amorphous Si40O40N18C10H14 cell representing SiOCN with 11 at.% H, one CH4 molecule, at one cell's bottleneck, in a ring of 11 Si, 2 C, 2 N and 7 O atoms, centred 2.29 Å from the nearest atom of the undisturbed glass, closest contact H to H 1.88 Å | transition-state theory on r²SCAN+rVV10 (remark: not checked against measurements; the glass is a bond-switching model; uncertain by an order of magnitude or more; a real film may be far more permeable) | log₁₀ gas permeability in mol·m/(m²·s·Pa), that cell, dilute limit, 200 °C: -19.5 | log₁₀ gas permeability in mol·m/(m²·s·Pa), that cell, dilute limit, 400 °C: -18.1
vitreous ZrSiO4, one He atom, at one supercell's bottleneck, ringed by 3 Zr, 2 Si and 5 O atoms and centred 1.99 Å from the nearest atom of the empty host, with a closest He–O contact of 2.15 Å | transition-state theory on r²SCAN+rVV10 (remark: this method missed its lab check on average over such films; a learned potential made the glass; uncertain by an order of magnitude or more; a real film may be far more permeable) | log₁₀ gas permeability in mol·m/(m²·s·Pa), that cell, dilute limit, 25 °C: -24.9 | log₁₀ gas permeability in mol·m/(m²·s·Pa), that cell, dilute limit, 200 °C: -20.6 | log₁₀ gas permeability in mol·m/(m²·s·Pa), that cell, dilute limit, 400 °C: -18.5 | log₁₀ gas permeability in mol·m/(m²·s·Pa), that cell, dilute limit, 900 °C: -16.3
porous carbon-doped oxide (SiCOH) with a methyl-to-silicon ratio of 2:3 (Si27C18O45H54 supercell), one H2O molecule | transition-state theory on r²SCAN on r²SCAN+rVV10 geometries (remark: the same calculation in r2SCAN+rVV10 missed its lab check on average over such films; the glass is a bond-switching model; uncertain by an order of magnitude or more; a real film may be far more permeable; in some cells one of the path's saddles is unconfirmed, so the barrier may be too low, or a lower path may be missing) | log10 permeability in mol/(m s Pa) at 200 °C (dilute-gas limit, median of 5 cells): -12.7 | log10 permeability in mol/(m s Pa) at 400 °C (dilute-gas limit, median of 5 cells): -12.8
vitreous Si4O5N2, one Ar atom | transition-state theory on r²SCAN on r²SCAN+rVV10 geometries (remark: not checked against measurements; a learned potential made the glass; uncertain by an order of magnitude or more; a real film may be far more permeable) | log10 permeability in mol/(m s Pa) at 25 °C (dilute-gas limit, median of 5 cells): -55.2 | log10 permeability in mol/(m s Pa) at 200 °C (dilute-gas limit, median of 5 cells): -40.0 | log10 permeability in mol/(m s Pa) at 400 °C (dilute-gas limit, median of 5 cells): -32.2 | log10 permeability in mol/(m s Pa) at 900 °C (dilute-gas limit, median of 5 cells): -24.4
amorphous Al3O3N, one He atom | transition-state theory on r²SCAN on r²SCAN+rVV10 geometries (remark: not checked against measurements; a learned potential made the glass; uncertain by an order of magnitude or more; a real film may be far more permeable) | log10 permeability in mol/(m s Pa) at 25 °C (dilute-gas limit, median of 5 cells): -47.3 | log10 permeability in mol/(m s Pa) at 200 °C (dilute-gas limit, median of 5 cells): -34.8 | log10 permeability in mol/(m s Pa) at 400 °C (dilute-gas limit, median of 5 cells): -28.5
Si32C16O48H32 supercell representing OSG (SiCOH) with one CH2 bridge per three oxygen bridges, one Cl2 molecule | transition-state theory on PBE0-D3(BJ) on r²SCAN+rVV10 geometries (remark: not checked against measurements; the glass is a bond-switching model; for the intact gas, which may also react with the glass; may be too low, as a cell with no path isn't counted; uncertain by an order of magnitude or more; a real film may be far more permeable; in some cells one of the path's saddles is unconfirmed, so the barrier may be too low) | log10 permeability in mol/(m s Pa) at 200 °C (dilute-gas limit, median of 2 cells): -41.6 | log10 permeability in mol/(m s Pa) at 400 °C (dilute-gas limit, median of 2 cells): -34.0
Si22C22O33H66 supercell representing low-k OSG (SiCOH) with one terminal methyl per Si, one Ne atom | transition-state theory on r²SCAN on r²SCAN+rVV10 geometries (remark: not checked against measurements; the glass is a bond-switching model; uncertain by an order of magnitude or more; a real film may be far more permeable; in some cells the gas only turns or shifts at the saddle, or what the saddle joins is unconfirmed, or the barrier is only a lower bound for its path, or one of the path's saddles is unconfirmed, so the barrier may be too low) | log10 permeability in mol/(m s Pa) at 25 °C (dilute-gas limit, median of 5 cells): -17.1 | log10 permeability in mol/(m s Pa) at 200 °C (dilute-gas limit, median of 5 cells): -15.6 | log10 permeability in mol/(m s Pa) at 400 °C (dilute-gas limit, median of 5 cells): -14.9
amorphous Si28B24N54C8H10 cell representing SiBCN with 8 at.% H, one NH3 molecule | transition-state theory on r²SCAN on r²SCAN+rVV10 geometries (remark: not checked against measurements; the glass is a bond-switching model; for the intact gas, which may also react with the glass; uncertain by an order of magnitude or more; a real film may be far more permeable; in some cells the gas only turns or shifts at the saddle, or the barrier is only a lower bound for its path, or a lower path may be missing, or counted from a lower form of the glass) | log10 permeability in mol/(m s Pa) at 200 °C (dilute-gas limit, median of 5 cells): -26.0 | log10 permeability in mol/(m s Pa) at 400 °C (dilute-gas limit, median of 5 cells): -22.9
hydrogenated amorphous silicon carbonitride (SiCN:H) with 21% H (modelled as Si46N32C26H28), one NH3 molecule | transition-state theory on r²SCAN on r²SCAN+rVV10 geometries (remark: not checked against measurements; the glass is a bond-switching model; for the intact gas, which may also react with the glass; uncertain by an order of magnitude or more; a real film may be far more permeable; in some cells one of the path's saddles is unconfirmed, so the barrier may be too low, or a lower path may be missing, or counted from a lower form of the glass) | log10 permeability in mol/(m s Pa) at 200 °C (dilute-gas limit, median of 5 cells): -40.0 | log10 permeability in mol/(m s Pa) at 400 °C (dilute-gas limit, median of 5 cells): -32.9
phosphosilicate glass with one P to eight Si (modelled as Si32P4O74), one Ne atom | transition-state theory on r²SCAN+rVV10 (remark: not checked against measurements; the glass is a bond-switching model; uncertain by an order of magnitude or more; a real film may be far more permeable; in some cells the top is approximate, as no saddle converged) | log10 permeability in mol/(m s Pa) at 25 °C (dilute-gas limit, median of 5 cells): -18.7 | log10 permeability in mol/(m s Pa) at 200 °C (dilute-gas limit, median of 5 cells): -16.9 | log10 permeability in mol/(m s Pa) at 400 °C (dilute-gas limit, median of 5 cells): -15.9 | log10 permeability in mol/(m s Pa) at 900 °C (dilute-gas limit, median of 5 cells): -14.9
vitreous ZrO2, one He atom | transition-state theory on PBE0-D3(BJ) on r²SCAN+rVV10 geometries (remark: not checked against measurements; a learned potential made the glass; uncertain by an order of magnitude or more; a real film may be far more permeable) | log10 permeability in mol/(m s Pa) at 25 °C (dilute-gas limit, median of 5 cells): -50.8 | log10 permeability in mol/(m s Pa) at 200 °C (dilute-gas limit, median of 5 cells): -37.0 | log10 permeability in mol/(m s Pa) at 400 °C (dilute-gas limit, median of 5 cells): -30.0
Si28B6P4O75 model of BPSG with three B and two P for every 14 Si, one CO2 molecule, at one cell's bottleneck, in a ring of 5 Si, 1 B, 1 P and 7 O atoms, centred 2.19 Å from the nearest atom of the undisturbed glass, closest contact O to B 2.41 Å | transition-state theory on r²SCAN+rVV10 (remark: not checked against measurements; the glass is a bond-switching model; may hold only below about 10^4 Pa; uncertain by an order of magnitude or more; a real film may be far more permeable) | log₁₀ gas permeability in mol·m/(m²·s·Pa), that cell, dilute limit, 25 °C: -24.0
FSG (SiOF) with 7 at.% F (modeled as Si36F8O68), one Ar atom, single-cell bottleneck in a ring containing 11 silicon and 11 oxygen atoms, center-to-nearest-atom distance 2.1 Å in the pristine glass, closest approach 2.78 Å between Ar and O | transition-state theory on r²SCAN+rVV10 (remark: not checked against measurements; the glass is a bond-switching model; uncertain by an order of magnitude or more; a real film may be far more permeable) | log₁₀ gas permeability in mol·m/(m²·s·Pa), that cell, dilute limit, 200 °C: -21.0 | log₁₀ gas permeability in mol·m/(m²·s·Pa), that cell, dilute limit, 400 °C: -18.9 | log₁₀ gas permeability in mol·m/(m²·s·Pa), that cell, dilute limit, 900 °C: -16.7
vitreous SiO2, one N2 molecule | transition-state theory on r²SCAN+rVV10 (remark: not checked against measurements; a learned potential made the glass; uncertain by an order of magnitude or more) | log10 permeability in mol/(m s Pa) at 25 °C (dilute-gas limit, median of 5 cells): -29.5
vitreous GeS2, one Ar atom, bottleneck geometry for a single cell: centre to nearest atom of the empty glass 2.53 Å, shortest guest–glass separation Ar···S 3.02 Å | transition-state theory on r²SCAN+rVV10 (remark: not checked against measurements; a learned potential made the glass; the top is approximate, as no saddle converged; uncertain by an order of magnitude or more; a real film may be far more permeable) | log₁₀ gas permeability in mol·m/(m²·s·Pa), that cell, dilute limit, 25 °C: -23.4 | log₁₀ gas permeability in mol·m/(m²·s·Pa), that cell, dilute limit, 200 °C: -19.9 | log₁₀ gas permeability in mol·m/(m²·s·Pa), that cell, dilute limit, 400 °C: -18.1
Si44N62H26 supercell representing amorphous SiN:H with 20 at% H, one NO molecule | transition-state theory on r²SCAN+rVV10 (remark: not checked against measurements; the glass is a bond-switching model; the search can miss sites where the gas takes an electron or reacts; for the intact gas, which may also react with the glass; uncertain by an order of magnitude or more; a real film may be far more permeable; in some cells the gas is partly an ion, which semilocal DFT favours, or the gas reacts beyond the saddle, or some of the gas's spin passes to the glass) | log10 permeability in mol/(m s Pa) at 25 °C (dilute-gas limit, median of 5 cells): -48.0 | log10 permeability in mol/(m s Pa) at 200 °C (dilute-gas limit, median of 5 cells): -36.2 | log10 permeability in mol/(m s Pa) at 400 °C (dilute-gas limit, median of 5 cells): -30.2
vitreous Al2O3, one Kr atom, diffusion bottleneck in one simulation cell, ring of 6 Al + 6 O, center 1.17 Å from the nearest unperturbed host atom, closest contact d(Kr–Al) = 2.39 Å | transition-state theory on r²SCAN+rVV10 (remark: not checked against measurements; a learned potential made the glass; bonds of the glass change; a lower path may be missing; uncertain by an order of magnitude or more; a real film may be far more permeable) | log₁₀ gas permeability in mol·m/(m²·s·Pa), that cell, dilute limit, 25 °C: -138.4 | log₁₀ gas permeability in mol·m/(m²·s·Pa), that cell, dilute limit, 200 °C: -92.6 | log₁₀ gas permeability in mol·m/(m²·s·Pa), that cell, dilute limit, 400 °C: -69.4
vitreous AlN, one Ar atom | transition-state theory on r²SCAN on r²SCAN+rVV10 geometries (remark: not checked against measurements; a learned potential made the glass; uncertain by an order of magnitude or more; a real film may be far more permeable; in some cells a lower path may be missing, or one of the path's saddles is unconfirmed, so the barrier may be too low) | log10 permeability in mol/(m s Pa) at 25 °C (dilute-gas limit, median of 5 cells): -143.3 | log10 permeability in mol/(m s Pa) at 200 °C (dilute-gas limit, median of 5 cells): -95.6 | log10 permeability in mol/(m s Pa) at 400 °C (dilute-gas limit, median of 5 cells): -71.5
hydrogenated amorphous silicon carbonitride (SiCN:H) with 39% H (modelled as Si36N22C28H54), one CO2 molecule, at one cell's bottleneck, in a ring of 12 Si, 5 C and 7 N atoms, centred 1.79 Å from the nearest atom of the undisturbed glass, closest contact O to H 1.99 Å | transition-state theory on r²SCAN+rVV10 (remark: not checked against measurements; the glass is a bond-switching model; for the intact gas, which may also react with the glass; uncertain by an order of magnitude or more; a real film may be far more permeable) | log₁₀ gas permeability in mol·m/(m²·s·Pa), that cell, dilute limit, 200 °C: -28.6 | log₁₀ gas permeability in mol·m/(m²·s·Pa), that cell, dilute limit, 400 °C: -24.8
a-Si:H with 10 at.% H (H12Si108 model), one Ar atom, at the bottleneck of one cell, 16-membered Si ring, centered 1.36 Å from the nearest atom of the unperturbed glass, shortest contact Ar–H 2.23 Å | transition-state theory on r²SCAN+rVV10 (remark: not checked against measurements; a learned potential made the glass; uncertain by an order of magnitude or more; a real film may be far more permeable) | log₁₀ gas permeability in mol·m/(m²·s·Pa), that cell, dilute limit, 25 °C: -48.2 | log₁₀ gas permeability in mol·m/(m²·s·Pa), that cell, dilute limit, 200 °C: -35.7 | log₁₀ gas permeability in mol·m/(m²·s·Pa), that cell, dilute limit, 400 °C: -29.3
hydrogenated amorphous carbon (a-C:H) with 36% H (modelled as C96H54), one Ne atom, at one cell's bottleneck, in a ring of 27 C atoms, centred 1.46 Å from the nearest atom of the undisturbed glass, closest contact Ne to H 1.97 Å | transition-state theory on r²SCAN+rVV10 (remark: not checked against measurements; the glass is a bond-switching model; uncertain by an order of magnitude or more; a real film may be far more permeable) | log₁₀ gas permeability in mol·m/(m²·s·Pa), that cell, dilute limit, 25 °C: -26.9 | log₁₀ gas permeability in mol·m/(m²·s·Pa), that cell, dilute limit, 200 °C: -21.9 | log₁₀ gas permeability in mol·m/(m²·s·Pa), that cell, dilute limit, 400 °C: -19.4
Si42C10O64 model of amorphous silicon oxycarbide containing 9 at.% carbon and no hydrogen, one HCl molecule | transition-state theory on r²SCAN on r²SCAN+rVV10 geometries (remark: not checked against measurements; the glass is a bond-switching model; for the intact gas, which may also react with the glass; uncertain by an order of magnitude or more; a real film may be far more permeable; in some cells the top is approximate, as no saddle converged) | log10 permeability in mol/(m s Pa) at 200 °C (dilute-gas limit, median of 5 cells): -26.2 | log10 permeability in mol/(m s Pa) at 400 °C (dilute-gas limit, median of 5 cells): -23.1 | log10 permeability in mol/(m s Pa) at 900 °C (dilute-gas limit, median of 5 cells): -19.9
amorphous Si40O70 (SiOₓ, x = 1.75), one H2O molecule, single-cell bottleneck in a ring containing 7 silicon and 5 oxygen atoms, center-to-nearest-atom distance 1.97 Å in the pristine glass, closest approach 2.16 Å between H and O | transition-state theory on r²SCAN+rVV10 (remark: not checked against measurements; the glass is a bond-switching model; may hold only below about 10^3 Pa; uncertain by an order of magnitude or more; a real film may be far more permeable) | log₁₀ gas permeability in mol·m/(m²·s·Pa), that cell, dilute limit, 25 °C: -25.5
hydrogenated amorphous silicon carbide (SiC:H) with 42% H (modelled as Si40C44H60), one CO molecule | transition-state theory on rev-vdW-DF2 on r²SCAN+rVV10 geometries (remark: not checked against measurements; the glass is a bond-switching model; for the intact gas, which may also react with the glass; uncertain by an order of magnitude or more; a real film may be far more permeable; in some cells a lower path may be missing) | log10 permeability in mol/(m s Pa) at 25 °C (dilute-gas limit, median of 5 cells): -46.7 | log10 permeability in mol/(m s Pa) at 200 °C (dilute-gas limit, median of 5 cells): -35.2 | log10 permeability in mol/(m s Pa) at 400 °C (dilute-gas limit, median of 5 cells): -29.3